Calculated properties

Compound; Symmetry; System; Functional; Remark; Result
amorphous InGaZnO4; -; "Zn atom (bonded to 5 O; 3.08 Å from the defect) at an O vacancy holding one H (charge +1; as H on metal; the missing O was bonded to 1 In, 1 Ga and 2 Zn; nearest metals Ga at 2.0 Å, Zn at 2.2 Å, Zn at 2.4 Å, In at 3.0 Å and Ga at 3.1 Å)"; LAK on r2SCAN geometries; "such values missed their lab check; a learned potential made the glass; the sign means little, as η is near 1"; ⁶⁷Zn quadrupole coupling C_Q (eQV_zz/h) -14.6 MHz
loss of H⁻ from ReH3 on gas-phase electron attachment to leave neutral ReH2; -; -; B2GP-PLYP-D3(BJ)//ωB97X-D3(BJ); "not checked against measurements; a ground state's spin is unsure"; thermodynamic threshold energy at 0 K 2.09 eV
polar o-phase (Pca21) HfO2 (100) film with 4 layers of metal ions and vacuum on both sides; -; clean slab with relaxed in-plane lattice vectors, areas from the initial (as-cut) cell, polar axis along [001]; one-shot HSE06 on r2SCAN+rVV10 orbitals and geometries; not checked against measurements; bulk energy difference ΔE, parent phase minus monoclinic (P21/c) phase 71.9 meV per cation
Ge(100) slab with HCl uptake of 3.1 molecules per square nanometre, built from the bare p(2×2) surface with buckled dimers; -; 1.28 nm^2 surface supercell; r2SCAN+rVV10; -; broken back-bond count per simulation cell 0.0
process SO(g) + e⁻ → S(g) + O⁺(g) + 2e⁻; -; -; ωB97M-V//ωB97X-D3(BJ); "not checked against measurements; unsure, as CCSD(T) disagrees"; thermodynamic threshold energy at 0 K 19.19 eV
a-SiO2 slab with 4.1 surface OH per nm²; -; "reaction O-H* + TiCl4 → O-TiCl3* + HCl at a full inhibitor layer of acetic acid (bound by AcOH + OH* → C2H3O2* + H2O; 3.4 per nm²), simulation cell cross-section 1.45 nm²"; rev-vdW-DF2//r2SCAN+rVV10; "not checked against measurements; one patch of a glass that a learned potential made; the slab has a lower form"; "energy of the transition state with respect to the separated reactants 0.77 eV; E_a from the adsorbed state 1.43 eV; ΔE_rxn (separated reactants → adsorbed products) 0.17 eV; E(separated products) − E(separated reactants) 0.32 eV"
interstitial H in a non-crystalline In-Ga-Zn mixed oxide (In:Ga:Zn = 10:1:1 by moles of metal); -; E_F − E_CBM = 0, Δμ = 0 with respect to ½H2; HISS; "a learned potential made the glass; not checked against measurements"; "spread (σ) between samples of the formation energy at the lowest-energy site, charge state +1 0.14 eV; s.d. across samples of the lowest-energy-site defect formation energy (charge state -1, hydride-only data for charge state -1) 0.24 eV"
dissociation of adsorbed BN into adsorbed B and N on Rh(111); -; -; r2SCAN+rVV10//rev-vdW-DF2; "not checked against measurements; the slab's lower magnetic state isn't used"; ΔE_rxn (species adsorbed separately) -0.35 eV
C; Fd-3m; Sb migration by the interstitial mechanism, path: the lowest for long-range travel, charge 0; HSE06; "a rival form or path lies close; the same calculation in r2SCAN missed its lab check"; "ΔV_m (> 0 if the migration barrier rises under compression) 1.1 Å³; dE_m/dε for in-plane biaxial strain, (001) plane (ε > 0 in tension, min. over orientations) -170 meV/%; highest slope of migration energy vs. tensile biaxial strain in the (001) plane among hop orientations 36 meV/%; smallest signed change in migration barrier per unit tensile strain over all orientations, uniaxial stress along [110] -353 meV/%; maximum strain derivative of the migration barrier over orientations, uniaxial stress along [110] (tensile strain positive) 388 meV/%"
the reaction MoCl5* → MoCl4* + Cl* on Mo(321); -; -; r2SCAN+rVV10//rev-vdW-DF2; "the same calculation in rev-vdW-DF2 missed its lab check; the saddle has no imaginary mode on a rigid slab; it probably has a faster way to split; the saddle is mainly another motion than the bond's breaking; further bonds break past the saddle; the top lies below the separated reactants or products"; "activation energy from the adsorbed reactant -0.01 eV; transition-state energy referenced to the vapour-phase reactant -7.65 eV"
the gas-phase reaction Ga(NMe2) → GaH + MeN=CH2; -; -; ωB97M(2)//PBE0-D3(BJ); not checked against measurements; reaction enthalpy at 298 K 178.0 kJ/mol
ordered Hf0.5Zr0.5O2; #7; F substitutional on O neighboring an O vacancy (F(O)–V(O)), atomically ordered alloy, global-minimum geometry for each charge state q; HSE06; not checked against measurements; "formation enthalpy change ΔH_f of the defect (q = -3, E_F = E_VBM) at -1.5% hydrostatic volumetric strain 143 meV; formation enthalpy change ΔH_f of the defect (q = -3, E_F = E_VBM) at +1.5% hydrostatic volumetric strain -129 meV; strain-induced shift in formation energy under -2% in-plane biaxial strain on (001), q = -3, E_F = E_VBM -39 meV; strain-induced shift in formation energy under +2% in-plane biaxial strain on (001), q = -3, E_F = E_VBM -42 meV; formation energy change ΔE_form at the VBM for defect charge -3 (uniaxial stress ∥ [100], -1% strain) -115 meV; formation energy change ΔE_form at the VBM for defect charge -3 (uniaxial stress ∥ [100], +1% strain) 102 meV"
tetragonal (P42/nmc) HfO2 with Sr on 3.12% of the cation sites and compensating vacancies on 1.56% of the O sites; -; clamped to the polar phase's (111) plane at -3% biaxial strain, in its own lowest orientation, one quasi-random Hf31SrO63 cell; r2SCAN+rVV10; the tetragonal cell is distorted, and is tetragonal only on average; "⟨Z*⟩ of Sr 2.60 e; ⟨Z*⟩ of Hf 5.10 e; ⟨Z*⟩ of O -2.55 e"
4H-SiC; -; P substitutional on Si neighboring a Si vacancy (P(Si)–V(Si)), 4H polytype, charge -2, spin 1/2, on the hexagonal site of Si and the quasi-cubic site of Si, about C1 symmetry, nucleus: C with 4 Si at 1.87 to 1.91 Å, 2.93 Å from the atom with the most spin; r2SCAN on HSE06 geometries; in a test radical the isotropic part was over 25% off the all-electron value; "¹³C isotropic hyperfine parameter a_iso 18.0 MHz; axial component b of the carbon-13 hyperfine tensor (A∥ = a + 2b) 3.40 MHz"
Ga2O3 with an amorphous structure; -; "O atom (bonded to 3 Ga; 2.88 Å from the defect) at interstitial H (charge -1; as a hydroxyl; nearest metals Ga at 2.6 Å, Ga at 2.6 Å, Ga at 2.8 Å, Ga at 2.9 Å and Ga at 3.1 Å)"; r²SCAN; "such values missed their lab check; a learned potential made the glass; metals trap two of the electrons, and in HSE06 such forms are almost never as stable as charge +1; includes a lasting rearrangement of the glass; the sign means little, as η is near 1"; "¹⁷O QCC (C_Q) 5.39 MHz; electric field gradient asymmetry parameter 0.91"
Ta; #229; unsupported 0.7-nm-thick nanosheet with (110) faces, made, thickness: 3 atomic layers, top-side adsorbate: ordered N at 6.5 atoms/nm², temperature: 300 K, transport direction: [1-1-1]; r²SCAN; not checked against measurements; "ballistic conductance per unit width at E − E_F = -0.2 eV 8.03 G₀/nm; ballistic conductance per unit width at E − E_F = -0.1 eV 8.22 G₀/nm; ballistic conductance per unit width at E − E_F = +0.1 eV 7.57 G₀/nm; ballistic conductance per unit width at E − E_F = +0.2 eV 8.31 G₀/nm"
AlN(0001), with NH2 on three in four of the top Al atoms and NH3 on the rest; -; "surface Al atom (bonded to 3 N, and to F of the adsorbate; 1.9 Å below the adsorbate-free surface's top heavy atom) beside reacted XeF2 (split into Xe (with no bond to the surface), F (with no bond to the surface) and F (on Al)), coverage 1.00 per nm²"; r2SCAN ΔSCF on r2SCAN+rVV10 geometries; "its lab check passed, but had no case like this; the slab has an unscreened polarization field; other products may be lower"; Al 2p3/2 XPS shift due to final-state effects, measured from the substrate's own peak 0.29 eV
MgO/BeO superlattice (rock salt, (110) orientation); -; 4/2 cation-layer period, stress-free, P21 symmetry; r2SCAN+rVV10; not checked against measurements; "avg. bond distance for Mg 2.090 Å; shortest bond distance involving magnesium 2.013 Å; effective coordination number (ECN) of magnesium 5.8; largest Mg displacement magnitude u_max from ideal positions 0.35 Å; avg. bond distance for Be 1.550 Å; shortest bond distance involving beryllium 1.529 Å"
gas-phase reaction SeH(NiPr2) → SeH(NHiPr) + propene; -; -; PBE0-D3(BJ); -; "magnitude of the imaginary frequency at the transition state 1144 cm⁻¹; length of the C-H bond being cleaved at the first-order saddle point 1.675 Å; length of the N-C bond being cleaved at the first-order saddle point 1.583 Å; internuclear distance of the partially formed N-H bond in the activated complex 1.148 Å"
Co native oxide surface model: wurtzite CoO(0001), 5.7 OH/nm², all bridging; -; "reaction RuCp2 → C10H9Ru* + H* (by C-H scission, and then H2O leaves to the gas, taking the surface's OH with it; RuCp2 = bis(cyclopentadienyl)ruthenium), simulation cell cross-section 1.40 nm²"; rev-vdW-DF2//r2SCAN+rVV10; "not checked against measurements; this method nearly closes the oxide's gap"; "ΔE_rxn (separated reactants → adsorbed products) -0.47 eV; E(separated products) − E(separated reactants) 0.35 eV; desorption energy of the gaseous by-product 0.82 eV"
gas-phase dissociation SiF3(NHtBu)⁻ → SiF3 + NHtBu⁻; -; -; ωB97M-V//ωB97X-D3(BJ); "not checked against measurements; the ion is at best metastable; a dipole-bound anion wouldn't show in this basis"; ΔE of dissociation at 0 K 3.35 eV
Pbcn-phase Hf0.5Zr0.5O2 with Sb substituting 12.5% of the cations, compensated by O vacancies at 3.12% of O sites; -; zero external stress, random alloy modelled by one Hf14Zr14Sb4O62 SQS; r²SCAN; not checked against measurements; "smallest pseudocubic lattice constant 4.981 Å; middle pseudocubic lattice parameter 5.239 Å; long-axis lattice parameter of the pseudocubic cell 5.723 Å"
the gas-phase reaction SiMe3Cl + HF → SiMe2FCl + CH4; -; -; PBE0-D3(BJ); "not checked against measurements; the barrier from the reactants' complex may be much higher"; "single-step enthalpy barrier at 298 K from separated reactants 127.3 kJ/mol; ΔS‡ (298 K, 1 bar), one step, relative to separated reactants -141 J/(mol K)"
the aqueous equilibrium [Fe(H2O)6]³⁺ + NCS⁻ ⇌ [Fe(NCS)(H2O)5]²⁺ + H2O; -; ligand, in any protonation state: thiocyanate; PBE0-D3(BJ)/SMD//B3LYP-D4 with no outer waters; "the same calculation in ωB97M-V/SMD missed its lab check; the method's mean absolute error on like measurements is 8.8 log units"; binding constant expressed as log10 K at 25 °C 14.4
interstitial H in a non-crystalline In-Ga-Zn mixed oxide (In:Ga:Zn = 2:2:1 by moles of metal); -; 168-atom model no. 7; HISS; "a learned potential made the glass; not checked against measurements"; "(+1/-1) CTL below the CBM (minimum-energy site for each charge, hydridic H only at -1) -0.59 eV; (+1/-1) charge transition level below the conduction band minimum, between the most stable site of each charge state -0.26 eV"
OH-terminated a-MoO3 (4.1 OH/nm²) as a model for molybdenum native oxide; -; "reaction O-[C3H9Si]* + HfCl4 → O-HfCl3* + [C3H9Si]Cl at a full inhibitor layer of (dimethylamino)trimethylsilane (bound by SiMe3(NMe2) + H* → SiC3H9* + C2H7N; 2.7 per nm²), less one molecule per cell,, simulation cell cross-section 1.46 nm²"; ωB97M-V//r2SCAN+rVV10; "not checked against measurements; one patch of a glass that a learned potential made"; "energy of the transition state with respect to the separated reactants 0.71 eV; E_a from the adsorbed state 1.95 eV; ΔE_rxn (separated reactants → adsorbed products) -0.73 eV; E(separated products) − E(separated reactants) 0.04 eV"
reaction Ti(N(CH3)2)2Cl* + Al(CH3)3Cl* → Ti(N(CH3)2)2(CH3)Cl* + Al(CH3)2Cl* on Al-terminated γ-TiAl(110); -; -; harmonic transition-state theory on RPBE//rev-vdW-DF2; "a lower minimum lies just before the saddle; only an estimate, as no saddle converged"; "log10 of the forward rate coefficient in s⁻¹ per surface site at 200 °C, for unit coverages of the reactants -8.1; log10 of the forward rate coefficient in s⁻¹ per surface site at 300 °C, for unit coverages of the reactants -4.5; log10 of the forward rate coefficient in s⁻¹ per surface site at 400 °C, for unit coverages of the reactants -2.0"
first transition state in the aqueous cleavage of the Ga-O bond of Ga(OH)2(H2O)-OIn(OH)2(H2O) (a cluster model of an oxide of In, Ga, Zn or Sn, such as IGZO or ITO) by HF; -; "3 further explicit waters, etchant at 1 mol/L, a path on which the metal first binds the new group; at this point: Ga-F forms"; B3LYP-D4/C-PCM; -; "length of the Ga–O bond to the leaving group 1.919 Å; imaginary-mode frequency ν_i (magnitude) 87 cm⁻¹; forming Ga–F bond distance 2.587 Å; attack angle relative to the bond to the leaving group 80 deg"
amorphous InGaZnO_x (In/Ga/Zn molar ratio 1/3/6); -; O atom (neighbours Ga at 1.88 Å (which has 4 O), Zn at 2.01 Å (4 O), Zn at 2.02 Å (4 O), Ga at 2.10 Å (5 O)), quenched, defect-free, sample ID 2, 1 eV broadening applied, energy calibrant: measured ZnO peak; LAK with a full core hole on r2SCAN geometries; "not checked against measurements; a learned potential made the glass"; "oxygen K-edge photoabsorption cross section at peak 1 of 3 1.06 Mb; O K-edge XANES peak height (absolute cross section, 2nd of 3 peaks) 0.77 Mb; σ_peak (O K-edge XAS, peak 3 of 3) 0.93 Mb"
CH3C(CH3)NCHCH* → CH3CCH3* + CHCHN* on Si-terminated NiSi2(111); -; -; harmonic transition-state theory on RPBE//rev-vdW-DF2; -; "log10 k_fwd (s⁻¹) at 200 °C 8.9; log10 k_fwd (s⁻¹) at 300 °C 9.8; log10 k_fwd (s⁻¹) at 400 °C 10.5; log10 of the reverse reaction rate per site in s⁻¹ at unit coverages and 300 °C 10.1"
a-Si3N4 with 4.3 NH2/nm² and 4.3 NH/nm²; -; "reaction C5H9O2* + H2 → tBuCOOH + H* at a full inhibitor layer of pivalic acid (bound by tBuCOOH + NH2* → C5H9O2* + NH3; 3.4 per nm²), 1.16 nm² supercell, gas pressure 10 Pa"; transition-state theory on HSE06-D3(BJ)//r2SCAN+rVV10; "r2SCAN+rVV10 missed its lab check on layers' densities and losses; a higher saddle may lie on the way; its edge-sharing tetrahedra may be unusually reactive; one patch of a glass that a learned potential made; the slab has a lower form"; "common logarithm of the rate coefficient for the reverse process (per second) at 250 °C -4.8; log10 of the probability of reaction per gas-surface collision at 250 °C -21.7"
InP:Cd (F-43m, N_Cd = 6.1×10²⁰ cm⁻³, 3.12% of In sites); -; neutral dopants in a periodic supercell, lattice constants fixed at the undoped r2SCAN+rVV10 values, without SOC; LAK on r2SCAN geometries; not checked against measurements; distance of E_F below the VB edge (undoped host, equal number of holes, jellium countercharge) 0.165 eV